ωB97M-V//r²SCAN+rVV10 predicts that the reaction O-H* + HfCp(OMe)3 → O-Hf(C5H5)(OMe)2* + MeOH (HfCp(OMe)3 = (cyclopentadienyl)trimethoxohafnium) at a full inhibitor layer of aniline (bound by aniline + OH* → C6H6N* + H2O; 4.2 per nm²), less one molecule per cell, on amorphous HfO2 with 6.7 OH per 100 Å² of surface (in-plane cell area 1.19 nm²) (remark: not checked against measurements; one patch of a glass that a learned potential made) has a reaction energy with the products still adsorbed, referenced to the separated reactants of -1.96 eV and a ΔE_rxn (separated reactants → separated products) of -1.19 eV.
rev-vdW-DF2//r²SCAN+rVV10 gives the reaction C4H3S* + H2 → thiophene + H* at a full inhibitor layer of thiophene (bound by thiophene → C4H3S* + ½ H2; 3.9 per nm²) on clean (100) surface of TiN (in-plane cell area 1.78 nm²) (remark: r2SCAN+rVV10 missed its lab check on layers' densities and losses; other bonds change too) a ΔE_rxn (separated reactants → separated products) of 0.70 eV and a desorption energy of the gaseous by-product of 0.86 eV.
r²SCAN+rVV10 gives the reaction Ru(tmm)(CO)3 → Ru(tmm)(CO)2* + CO* (Ru(tmm)(CO)3 = tricarbonyl(trimethylenemethane)ruthenium) at a full inhibitor layer of (dimethylamino)dimethyl(octyl)silane (bound by SiMe2(nOct)(NMe2) → SiC12H28N* + ½ H2; 1.3 per nm²), less one molecule per cell, on clean (111) surface of copper (in-plane cell area 1.48 nm²) (remark: not checked against measurements) a ΔE_TS (vs. separated reactants) of -0.87 eV, an E_TS − E_IS, with the adsorbed state as initial state (IS) of 0.37 eV, a change in transition-state energy due to the inhibitor (inhibited − uninhibited, most favorable site on each) of -0.25 eV and a reaction energy with the products still adsorbed, referenced to the separated reactants of -1.62 eV.
r²SCAN+rVV10 gives the reaction [C6H6N]* + HfCp2Me2 → Me* + [C6H6N]Hf(C5H5)2Me* (HfCp2Me2 = bis(cyclopentadienyl)dimethylhafnium) at a full inhibitor layer of aniline (bound by aniline → C6H6N* + ½ H2; 1.9 per nm²) on clean (0001) surface of ruthenium (in-plane cell area 1.57 nm²) (remark: not checked against measurements) a reaction energy with the products still adsorbed, referenced to the separated reactants of -1.53 eV.
r²SCAN+rVV10 predicts that the reaction Ge2H6 → GeH2(GeH3)* + H* (opening one of the surface's Si-Si bonds) on Si(110), with one H on each top Si atom (1.25 nm² cell) (remark: other bonds change too) has a final-state (FS) bond length of the new Ge–Si bond of 2.39 angstrom and a final-state (FS) bond length of the new H–Si bond of 1.49 angstrom.
transition-state theory on r²SCAN+rVV10 predicts that the reaction O-H* + Al(iBu)3 → O-Al(iBu)2* + isobutane (Al(iBu)3 = triisobutylaluminium) at a full inhibitor layer of (dimethylamino)trimethylsilane (bound by SiMe3(NMe2) + H* → SiC3H9* + C2H7N; 2.8 per nm²), less one molecule per cell, on amorphous SiO2 with 4.1 OH per 100 Å² of surface (1.45 nm² periodic slab, gas held at 10 Pa) (remark: not checked against measurements; one patch of a glass that a learned potential made; the slab has a lower form; with estimated vibrations) has a log10 of the desorption rate constant of the gaseous product in s⁻¹ at 250 °C of 12.6 and a decadic logarithm of the reaction probability per incident molecule at 250 °C of -4.2.
transition-state theory on optB88-vdW//r²SCAN+rVV10 gives the reaction Hf(NMe2)4 → C8H23HfN4* + H* (by C-H scission; Hf(NMe2)4 = tetrakis(dimethylamido)hafnium) at a full inhibitor layer of benzenethiol (bound by PhSH → C6H5S* + ½ H2; 2.0 per nm²), less one molecule per cell, on clean (110) surface of tungsten (1.48 nm² periodic slab, gas held at 10 Pa) (remark: not checked against measurements; with estimated vibrations) an activation energy of the reaction from the adsorbed state, from the local Arrhenius slope at 250 °C of 0.57 eV, a common logarithm of the forward reaction rate coefficient (per second, from the adsorbed state) at 250 °C of 7.6, a log10(k_−1/s⁻¹) for the reverse step at 250 °C of 6.1 and a decadic logarithm of the reaction probability per incident molecule at 250 °C of 0.0.
transition-state theory on rev-vdW-DF2//r²SCAN+rVV10 (no better than guessing on published processes) gives the initial uptake of bis(acetylacetonato)dicarbonylruthenium with no inhibitor on amorphous Si3N4 with 4.3 NH2/nm² and 4.3 NH/nm² vs amorphous SiO2 with 4.1 OH/nm² (precursor supplied at 10 Pa) (remark: this method missed its lab check on sticking probabilities; first steps on ideal surfaces, not a film's selectivity; one patch of a glass that a learned potential made; the limits are for a further step that takes 1 s or no time; the slab has a lower form; this approach missed its lab check on selectivity; uptake on Si3N4 may be too low; uptake on SiO2 is rough) a lower-bound log₁₀ uptake-rate ratio, Si3N4/SiO2, at 150 °C of -7.1 and an upper limit of log10 of the uptake rate on Si3N4 over that on SiO2 at 150 °C of -1.2.